First-principles data

With r2SCAN, against HSE06's band edges, we obtain for a beryllium interstitial defect in magnesium fluoride (MgF2) (space group Pbcn, #60) a defect's donor level, below the conduction-band bottom of 1.48 eV and a defect's deepest level, from the nearer band edge of 1.85 eV. Calculations on Sc3SeS2 (space group Immm, #71) with r2SCAN+rVV10 yield a shear modulus of 56 GPa and a Young's modulus of 143 GPa. With DD-r2SCANH with spin-orbit coupling, we obtain for SrSn3O4 (space group P-62c, #190) an excess of the least direct gap over the band gap by DD-r2SCANH of 0.00 eV. Calculations on a (013)-oriented surface of strontium orthoborate (Sr3(BO3)2) (space group Pnnm, #58) with r²SCAN yield an ionization potential of 4.39 eV.